Simulation summary

reaction SiH3Cl* → SiH2Cl* + H* on Co/Si-terminated CoSi(100) precovered with 1.9 (Cp) per nm², periodic surface cell of 1.56 square nanometres by r²SCAN+rVV10//rev-vdW-DF2 (remark: the same calculation in rev-vdW-DF2 missed its lab check on clean surfaces' barriers; the slab's lower magnetic state isn't used) => reverse activation barrier from the separately adsorbed products 0.72 eV, energy of the transition state relative to the gas-phase reactant -1.37 eV
cleavage of N2O* into N2* and O* on the (0001) face of ruthenium predosed with 3.1 Me-amd per square nanometre, 1.59 nm² cell, Me-amd: N,N'-dimethylacetamidinate by RPBE//rev-vdW-DF2 (remark: the saddle has no imaginary mode on a rigid slab; the saddle is mainly another motion than the bond's breaking) => reverse activation barrier from the separately adsorbed products 3.07 eV, energy of the transition state relative to the gas-phase reactant 0.44 eV